| compound | symmetry | system | functional | remark | result |
|---|---|---|---|---|---|
| NiV$_{2}$O$_{4}$(SO$_{3}$)$_{2}$ | P-1 | - | r2SCAN+DMFT at 600 K with no U on the anions, paramagnetic, at long wavelengths | - | static electronic refractive index (DFT+DMFT) 2.28 |
| Zn$_{4}$B$_{6}$O$_{12}$Se | I-43m | - | DFT-r2SCAN | - | net magnetic moment μ 0.00 μB/atom |
| rock-salt nickel(II) oxide | - | - | Meep, on r2SCAN+rVV10 with the gap of HSE06 | - | wire-grid polarizer extinction ratio at 193 nm 24.5 dB; wire grid polarizer transmission (193 nm) 30 % |
| Li2MgO2 | P-3m1 | - | DFT-HSE06 | - | formation energy from the elements -2.23 eV atom⁻¹ |
| Ba2ZnWO6 | Fm-3m | - | evGW0 | - | calculated band-gap energy 5.06 eV |
| calcium indium oxide Ca$_{4}$InO$_{5}$ | I4/m | - | DFT-PBEsol | - | net magnetic moment μ 0.00 μB/atom |
| intermetallic SrIr$_{2}$Sn$_{2}$ | P4/nmm | gap: HSE06 | r2SCAN+rVV10, with independent particles | - | layer thickness d (OD = 3, λ = 193 nm) 64 nm; 193 nm refractive index (RI) of the film 1.95; film k at 193 nm 1.65 |
| intermetallic Ba$_{6}$PdAu$_{2}$ | Pnnm | - | isotropic Eliashberg theory in r2SCAN | - | isotropic Eliashberg T$_{c}$ (r2SCAN) 0.0 K |
| erbium copper selenide ErCuSe$_{2}$ | P3m1 | - | r2SCANh | 4f moments left out | net magnetic moment μ 0.00 μB/atom |
| rutile tantalum dioxide | - | - | DFT-r2SCAN | - | current spin polarization P (majority minus minority) 0.00 %; ħω_p (minimum over directions) 2.98 eV; free-carrier plasma frequency along the direction where it is highest 7.62 eV; ρλ figure of merit 12.2 10⁻¹⁶ Ω m²; minimum ρλ over the transport axes 6.3 10⁻¹⁶ Ω m²; resistivity–mean free path product along the least favorable axis 22.7 10⁻¹⁶ Ω m² |
| SrIn2N2 | R-3m | - | DFT-r2SCAN | - | atomic volume 17.6 Å^3/atom |
| Ti3Zn3O | Fd-3m | - | DFT-r2SCAN | - | calculated density 6.38 g cm⁻³; signed distance to the hull of all other phases (positive above) -14 meV per atom; cohesive energy E$_{c}$ 4.08 eV atom⁻¹; density of states at the Fermi energy 0.63 per eV per atom |